Simulation summary

[r2SCAN+rVV10] a-ZnSnSiOx (Zn:Sn:Si = 53:30:17) (remark: a learned potential made the glass): κ_min (Cahill-Pohl, 300 K) = 0.99 W/m-K, Cahill-Pohl minimum thermal conductivity at high temperature = 1.1 W/m-K, longitudinal wave velocity = 5.18 km/s, shear sound velocity = 2.71 km/s
[r2SCAN+rVV10] a-Ge–As–Sb–Te (8 at.% Ge, 39 at.% As, 16 at.% Sb and 37 at.% Te) (remark: a learned potential made the glass; its conductivities tend to be high): κ_min (Cahill-Pohl, 300 K) = 0.29 W/m-K, Cahill-Pohl minimum thermal conductivity at high temperature = 0.29 W/m-K, longitudinal wave velocity = 2.46 km/s, shear sound velocity = 1.33 km/s
[r2SCAN+rVV10] a-SiB (mass density 2.318 g cm⁻³) (remark: a learned potential made the glass): κ_min (Cahill-Pohl, 300 K) = 1.4 W/m-K, Cahill-Pohl minimum thermal conductivity at high temperature = 1.9 W/m-K, longitudinal wave velocity = 8.89 km/s, shear sound velocity = 5.26 km/s
[r2SCAN+rVV10] an amorphous solid of 33.9% Na2O, 66.1% SiO2 by moles (remark: a learned potential made the glass): κ_min (Cahill-Pohl, 300 K) = 0.92 W/m-K, Cahill-Pohl minimum thermal conductivity at high temperature = 1.0 W/m-K, longitudinal wave velocity = 5.03 km/s, shear sound velocity = 2.82 km/s
[r2SCAN+rVV10] a-ZnWMgGaOx (Zn:W:Mg:Ga = 66:18:9:7) (remark: a learned potential made the glass): κ_min (Cahill-Pohl, 300 K) = 0.83 W/m-K, Cahill-Pohl minimum thermal conductivity at high temperature = 0.90 W/m-K, longitudinal wave velocity = 4.32 km/s, shear sound velocity = 2.23 km/s
[r2SCAN+rVV10] a-Ge–As–Te–Se (21 at.% Ge, 26 at.% As, 43 at.% Te and 10 at.% Se) (remark: a learned potential made the glass; its conductivities tend to be high): κ_min (Cahill-Pohl, 300 K) = 0.27 W/m-K, Cahill-Pohl minimum thermal conductivity at high temperature = 0.27 W/m-K, longitudinal wave velocity = 2.35 km/s, shear sound velocity = 1.27 km/s
[r2SCAN+rVV10] a-As–Sb–Se (14 at.% As, 16 at.% Sb and 70 at.% Se) (remark: a learned potential made the glass; its conductivities tend to be high): κ_min (Cahill-Pohl, 300 K) = 0.26 W/m-K, Cahill-Pohl minimum thermal conductivity at high temperature = 0.26 W/m-K, longitudinal wave velocity = 2.19 km/s, shear sound velocity = 1.19 km/s
[r2SCAN+rVV10] a-Si-Mg-O-N (cation ratio Si:Mg = 69:31, N/(N+O) = 0.25) (remark: a learned potential made the glass): κ_min (Cahill-Pohl, 300 K) = 1.3 W/m-K, Cahill-Pohl minimum thermal conductivity at high temperature = 1.7 W/m-K, longitudinal wave velocity = 7.36 km/s, shear sound velocity = 4.21 km/s